{"formula": "MgO", "sg": "Fm-3m", "case": "B on Mg's site next to Ga on Mg's site, charge +2, Cs symmetry", "xc": "RPBE at r2SCAN's lattice", "interatomic distance d_B–O from the defect B, averaged over 3 adjacent O atoms [angstrom]": 1.417}